Crystal; Space group; System; Theory; Theoretical electronic band gap [eV]; measured
Ca5MgTe5S; Cm; -1.5% biaxial strain in the (100) plane; HSE12; 2.5; -
UO2H2; R-3m, #166; -; DFT-LDA; 1.7; -
silver manganese tin sulfide Ag2MnSnS4; I-4, #82; -; optB88-vdW; 0.6; Ag2MnSnS4 (monoclinic): band gap 2.0 eV
Rh3Ru5 intermetallic; P2/m, #10; -; vdW-DF2; 0.0; -
NiSeBr; C2/m, #12; -; TPSSh; 0.6; -
KRbCd2Ir2Cl12; C2, #5; +2% uniaxial strain along [100], other dimensions held; BEEF-vdW; 2.2; -
C18H16Cl2N4O2S2; P-1; -; r2SCAN+rVV10; 2.6; -
Cd3Zn5S6Te2; P3m1; -; TPSSh; 1.0; -